We ran HISS on ordered CdSn<sub>0.5</sub>Si<sub>0.5</sub>N<sub>2</sub> (I-4) and found that its calculated E<sub>g</sub>^dir is 2.826 eV.